{"compound": "ScAu2Ga", "space_group": "Fm-3m", "method": "r²SCAN", "volume [Å³ per atom]": 17.7}
{"compound": "calcite-type GaBO3", "space_group": "#167", "method": "GGA-PBE", "density [g/cm³]": 4.79, "energy above competing phases [meV/atom]": 3, "cohesive energy [eV/atom]": 5.74}
{"compound": "KAlF4", "space_group": "P4/mbm", "method": "G0W0 with the Bethe-Salpeter equation (from r²SCAN)", "computed optical gap by G0W0 and the Bethe-Salpeter equation [eV]": 10.76, "energy of the lowest direct exciton by G0W0 and the Bethe-Salpeter equation [eV]": 10.79, "computed binding energy of the exciton that the optical gap counts [eV]": 1.67}
{"compound": "Re6BC2", "space_group": "#194", "method": "r²SCAN", "volume [Å³ per atom]": 11.7}